Simulation summary

Compound	Case	Method	Remark	Energy to add oxygen from O2 to the adsorbate-free film as peroxide, per added atom (negative if downhill) [eV]
slab model of the orthorhombic Pca21 HfO2 (001) surface (free-standing, 6 cation layers)	polar axis c, with 2 × (O added as a peroxide) on each face per 26 Å² cell, faces named by its polarization as cut	r2SCAN on r2SCAN+rVV10 geometries	not checked against measurements; the film left that phase as it relaxed, and what it became depends on the search; rough, as the bare film leaves this phase	0.367